Computed values

compound	space group	system	method	remark	result
hexagonal lanthanum(III) oxide	P-3m1	Ar at an interstitial site (Ar_i), in the lowest-energy configuration along its migration path	HSE06 hybrid DFT	a rival form or path lies close; not checked against measurements	defect relaxation volume for q = 0 14.0 Å³
decomposition of adsorbed cyclo[CH2CH2CH2CHCHCH] to adsorbed 1,3-cyclohexadiene and adsorbed H on Ir(111)	-	chd: 1,3-cyclohexadiene	rev-vdW-DF2	this method missed its lab check	transition-state energy relative to the adsorbed reactant 0.58 eV
a-Si3N4 with an areal density of 4.3 per nm² for NH2 and 4.3 per nm² for NH	-	reaction N-H* + Ru(EtCp)2 → N-Ru(EtCp)* + EtCpH (Ru(EtCp)2 = bis(ethylcyclopentadienyl)ruthenium) at a full inhibitor layer of butanoic acid (bound by nPrCOOH + NH2* → C4H7O2* + NH3; 4.3 per nm²), less one molecule per cell,, surface cell area 1.16 nm²	ωB97M-V//r2SCAN+rVV10	not checked against measurements; its edge-sharing tetrahedra may be unusually reactive; one patch of a glass that a learned potential made; the separated products may be too high; the slab has a lower form	reaction energy from the separated reactants to the separated products 2.42 eV
the gas-phase dissociative electron attachment e⁻ + GeH(CF3) → GeH⁻ + CF3	-	-	B2GP-PLYP-D3(BJ)//ωB97X-D3(BJ)	not checked against measurements	thermochemical reaction threshold ΔE(0 K) 1.57 eV
reaction Mo(N(CH3)2)2(NH)* → Mo(HN(CH3)2)(N(CH3)2)N* on Mo/N-terminated β-Mo2N(001)	-	-	r2SCAN+rVV10//rev-vdW-DF2	this method puts whole depositions too far uphill	ΔE_rxn (species adsorbed separately) 0.48 eV
a-SiO2 with a surface OH coverage of 4.1 per nm²	-	reaction [C6H4N3]* + Ru(tmm)(CO)3 → [C6H4N3]Ru(tmm)(CO)2* + CO (Ru(tmm)(CO)3 = tricarbonyl(trimethylenemethane)ruthenium) at a full inhibitor layer of benzotriazole (bound by benzotriazole + OH* → C6H4N3* + H2O; 2.1 per nm²), less one molecule per cell,, A = 1.45 nm², P = 10 Pa	transition-state theory on ωB97M-V//r2SCAN+rVV10	not checked against measurements; a lower path may exist; an unconfirmed saddle; one patch of a glass that a learned potential made; the reference layer relaxed to a lower form; the slab has a lower form; with estimated vibrations	lg(k/s⁻¹) for the reaction starting from the adsorbed state, 250 °C -6.1
bare rutile TiO2(110)	-	ordered monolayer of the thiol C8H18S (R-SH → RS* + H*, R = octyl, H* on a surface anion), 3.49 molecules per nm², 2 per cell	rev-vdW-DF2	this kind of calculation missed its lab check; sensitive to the slab's thickness; such tilts were far too large; protons moved, so the layer isn't quite the equation's product	average angle between the molecular tails and the surface normal 55.5 °
gas-phase dissociation Nb(NMe2)4⁻ → Nb(NMe2)3 + NMe2⁻	-	-	ωB97M-V//ωB97X-D3(BJ)	not checked against measurements; a ground state's spin is unsure; the ion is at best metastable	energy change on dissociation at 0 K 2.86 eV
amorphous InGaZnO4 (cooled at 3 K/ps)	-	O atom (bonded to 1 In and 3 Zn; 3.53 Å from the defect) at an O vacancy (charge +2; the missing O was bonded to 2 In, 1 Ga and 1 Zn; nearest metals In at 2.0 Å, Zn at 2.1 Å, Ga at 2.3 Å, In at 2.8 Å and In at 2.8 Å)	r2SCAN meta-GGA	not checked against measurements; a learned potential made the glass; includes a lasting rearrangement of the glass; without the cell's charged background, about 0.2 eV higher per unit of positive charge; with the core hole its sign may differ	O 1s binding energy shift without final-state effects, relative to the O average in the defect-free film -0.31 eV; initial-state chemical shift of the O 1s XPS binding energy from the same atom's defect-free value -0.02 eV
MoBr2 adsorbed on Si-terminated tetragonal MoSi2(112) precovered with 12.1 O per nm²	-	1.24 nm² cell	r2SCAN+rVV10//rev-vdW-DF2	the same calculation in rev-vdW-DF2 missed its lab check on clean surfaces; the surface itself rearranges; a bond is so stretched that an adsorbate may be little more than its pieces; the layer has a lower arrangement that the search missed; may include a further rebuilding of the surface	E_f [reference phases: Mo(s), HBr(g), H2(g)] -1.49 eV; change in adsorbate binding energy from the clean surface (positive = weakened, negative = strengthened) 1.95 eV
formation of the I⁺ fragment ion from gaseous MoCl2I⁺ by neutral loss of MoCl2	-	-	ωB97M-V//ωB97X-D3(BJ)	not checked against measurements; includes a large, rough spin-orbit shift	energy change on dissociation at 0 K 3.98 eV
dimer-reconstructed clean (100) surface of silicon, p(2×2) with buckled dimers	-	etch step NF3(g) → F (on 1 Si) + NF2 (on 1 Si) (NF3 breaking its N-F bond), 1.18 nm² supercell	r2SCAN+rVV10	-	ZPE correction to the activation energy from the adsorbed state -0.04 eV; ΔZPE‡ (separated reactants → TS) -0.01 eV; ZPE correction to E_ads before reaction 0.03 eV; ZPE(product) − ZPE(separated reactants) 0.01 eV
the gas-phase protolysis TiF4 + HN(CH3)2 → Ti(N(CH3)2)F3 + HF	-	-	ωB97X-D3(BJ)	-	Ti-N distance (new bond, first product) 1.83 angstrom; BO_Mayer(Ti–N) of the new bond in product 1 1.12; q_Hirshfeld(Ti) in product 1 0.70 e; H-F distance (new bond, second product) 0.93 angstrom; H–F Mayer bond order in the second product (new bond) 0.97
an isolated pair of neutral P and Tl atoms	-	lowest electronic state found, relative to the separate atoms	scalar-relativistic r2SCAN	not checked against measurements; lacks spin-orbit coupling, which matters here	interaction energy ΔE_int at 1.6 Å 9.402 eV; interaction energy ΔE_int at 1.8 Å 2.902 eV; interaction energy ΔE_int at 2 Å 0.160 eV; interaction energy ΔE_int at 2.2 Å -1.187 eV; interaction energy ΔE_int at 2.4 Å -1.609 eV
CHCHC(C)O* + O* -> CCHC(C)O* + OH* on Mo (321)	-	-	harmonic transition-state theory on optB88-vdW//rev-vdW-DF2	the same calculation in rev-vdW-DF2 missed its lab check on barriers	200 °C forward rate constant per site at unit coverages, log10(k/s⁻¹) 0.1; 300 °C forward rate constant per site at unit coverages, log10(k/s⁻¹) 2.4; 400 °C forward rate constant per site at unit coverages, log10(k/s⁻¹) 4.0; log10 of the reverse rate constant in s⁻¹ at 300 °C, per site at unit coverages 6.0
free-standing (110) slab of monoclinic (P21/c) HfO2 with 8 cation layers	-	each face with 3 extra O in peroxide form per 38 Å² surface cell	r2SCAN+rVV10	not checked against measurements; the k-mesh can miss a band edge	mean electron affinity χ of the two faces, referenced to the bulk conduction band minimum 3.43 eV
the reaction Al(CH3)2Cl* → Al(CH3)2* + Cl* on Al-terminated θ-CuAl2(001) precovered with 10.9 N per nm²	-	1.46 nm² cell	RPBE//rev-vdW-DF2	the surface itself rearranges; may include a further rebuilding of the surface; it binds differently on the clean surface	ΔΔE_TS (covered − clean, each vs. gas phase) -0.25 eV
HF adsorbed on the Si-terminated Mo3Si(110) surface	-	-	optB88-vdW//rev-vdW-DF2	the same calculation in rev-vdW-DF2 missed its lab check on binding energies	Gibbs free energy change on adsorption (harmonic) at 200 °C and 10 Pa 0.69 eV; Gibbs free energy change on adsorption (harmonic) at 300 °C and 10 Pa 0.88 eV; Gibbs free energy change on adsorption (harmonic) at 400 °C and 10 Pa 1.07 eV
C	Fd-3m	H on C's site, charge +1, H relaxed off the site	DFT (PBEsol)	from a small supercell, whose images affect the defect strongly	shortest H–C distance among the neighbors of H and of its initial site 1.07 angstrom; H–C stretching force constant for the nearest C among the neighbors of H and of its initial site 31.6 eV/Å²; H–C distance for the 2nd to 4th nearest C atoms among the neighbors of H and of its initial site 1.98 angstrom; stretching constant k(H–C) for the 2nd–4th nearest C among atoms neighboring H or its starting site 1.1 eV/Å²
Al(N(CH3)2)F bound to the mixed Al–Co termination of CoAl(110)	-	-	RPBE//rev-vdW-DF2	the same calculation in rev-vdW-DF2 missed its lab check	ΔE_f (vs. Al(s), CH4(g), NH3(g), HF(g), H2(g)) -0.36 eV
gaseous CH3CHNCH3	-	partial pressure 10 Pa in 100 Pa of N2	unimolecular rate theory on ωB97M(2)//PBE0-D3(BJ)	the same calculation in ωB97M-V missed its lab check on main-group rates; faster routes may be missing	log10 of an upper bound on the total one-step unimolecular decomposition rate in s⁻¹ at 100 °C -25.4; log10 of an upper bound on the total one-step unimolecular decomposition rate in s⁻¹ at 200 °C -16.1; log10 of an upper bound on the total one-step unimolecular decomposition rate in s⁻¹ at 300 °C -10.0; log10 of an upper bound on the total one-step unimolecular decomposition rate in s⁻¹ at 400 °C -5.9; temperature for an upper-limit total one-step unimolecular decomposition rate of 0.01 s⁻¹ 540 °C
amorphous In-Zn mixed oxide with a molar In-to-Zn ratio of 1:3	-	O atom (bonded to 1 In and 3 Zn; 3.02 Å from the defect) at an O vacancy holding two H (charge +2; as one H on metal and a hydroxyl; the missing O was bonded to 2 In and 2 Zn; nearest metals Zn at 1.8 Å, Zn at 2.3 Å, In at 2.5 Å, In at 2.6 Å and Zn at 2.8 Å)	r2SCAN meta-GGA	not checked against measurements; a learned potential made the glass; without the cell's charged background, about 0.2 eV higher per unit of positive charge; with the core hole its sign may differ	O 1s binding energy shift without final-state effects, relative to the O average in the defect-free film 0.00 eV; initial-state chemical shift of the O 1s XPS binding energy from the same atom's defect-free value 0.18 eV
gas-phase reaction AlH2(iBu) → AlH2 + iBu	-	-	a collision-limit estimate on ωB97M-V//PBE0-D3(BJ)	not checked against measurements	upper-limit estimate of log10(k_∞ / s⁻¹) at T = 200 °C -17.9; upper-limit estimate of log10(k_∞ / s⁻¹) at T = 300 °C -11.5; upper-limit estimate of log10(k_∞ / s⁻¹) at T = 400 °C -7.0
oxygen vacancy near the a-Al2O3/β-Ga2O3(-201) interface	-	3.1 Å into the β-Ga2O3 from interface 2, at a site bonded to 3 Ga	r2SCAN meta-GGA	one site in one model; a metastable level in HSE06; the same calculation in HSE06 missed its lab check	(+2/+1) charge transition level above the VBM of β-Ga2O3 2.56 eV; (+1/0) charge transition level above the VBM of β-Ga2O3 2.21 eV
CoGa3	P42/mnm	r2SCAN structure	DFT (PBEsol)	-	ballistic conductance per unit area across the (001) plane 0.238 ×10¹⁵ S/m²; ballistic conductance per unit area across the (100) plane 0.215 ×10¹⁵ S/m²; ballistic conductance per unit area across the (110) plane 0.201 ×10¹⁵ S/m²; ballistic conductance per unit area across the (101) plane 0.214 ×10¹⁵ S/m²; ballistic conductance per unit area across the (111) plane 0.216 ×10¹⁵ S/m²
gas-phase reaction YCl3(PMe3) → YCl3 + PMe3	-	-	r2SCAN-D4//PBE0-D3(BJ)	not checked against measurements	bond dissociation enthalpy at 298 K 141.2 kJ mol⁻¹
the gas-phase dissociation AlMePh → AlMe + Ph	-	-	CCSD(T)//ωB97X-D3(BJ)	not checked against measurements	BDE at 0 K 2.32 eV
BNaPt3	P6/mmm	at the r2SCAN equilibrium geometry	LAK + Boltzmann transport with a constant mean free path	not checked against measurements	[ρ(B) − ρ(0)]/ρ(0) (orbital, B ⊥ J, mean of three axes, Bλ = 100 T nm) 1.4 %; [ρ(B) − ρ(0)]/ρ(0) (orbital, B ⊥ J, mean of three axes, Bλ = 1000 T nm) 44 %; orbital magnetoresistance with field parallel to current (average of three axes, B times mean free path = 100 T nm) 0.30 %; orbital magnetoresistance with field parallel to current (average of three axes, B times mean free path = 1000 T nm) 5.6 %
zinc-blende Si0.5Ge0.5	-	Ir dopant on a Si site (IrSi), ordered alloy, lowest-energy configuration for each charge state	DD-r2SCAN	not checked against measurements	defect relaxation volume for q = 0 -0.2 Å³; minimum dE_f/dε over defect orientations for biaxial tensile strain in the (001) plane, charge state 0 -38 meV/%; largest (most positive or least negative) strain derivative of the formation energy among defect orientations, (001) biaxial tension, q = 0 21 meV/%; dE_f/dε for uniaxial stress ∥ [110] (ε > 0 in tension, q = 0, min. over orientations) -60 meV/%; rate of change of the formation energy with uniaxial-stress tensile strain along [110], q = 0, highest value over orientations 24 meV/%
rhombohedral YOF	R-3m	interstitial W	HSE06 hybrid DFT	this charge state isn't settled	d_NN(W–O) at q = +6 1.90 angstrom; d_NN(W–O) at q = +5 1.90 angstrom; d_NN(W–O) at q = +4 2.05 angstrom; d_NN(W–O) at q = +3 2.17 angstrom; d_NN(W–O) at q = +2 2.22 angstrom; d_NN(W–O) at q = +1 2.22 angstrom
IrIn3	P42/mnm	r2SCAN structure	DFT (PBEsol)	-	ρλ along the a axis at constant λ 55.9 ×10⁻¹⁶ Ω m²; resistivity–mean free path product for transport along c, constant-λ approximation 41.8 ×10⁻¹⁶ Ω m²; resistivity times electron mean free path (same λ for all states, from the directional mean of the conductivity) 50.3 ×10⁻¹⁶ Ω m²
the gas-phase dissociation Ni(CO)2(PF3) → Ni(CO)(PF3) + CO	-	-	B2GP-PLYP-D3(BJ)//ωB97X-D3(BJ)	not checked against measurements	BDE at 0 K 1.85 eV